Computed values

Crystal, Space group, Theory, Remark, ΔE_mix vs. P3m1 Ti2Se3Te and P3m1 Ti2S3Te [meV per atom]
S2 Se1 Te1 Ti2, "P3m1, No. 156", r²SCAN+rVV10, doubtful: it includes the strain energy of another functional's geometry, -13.94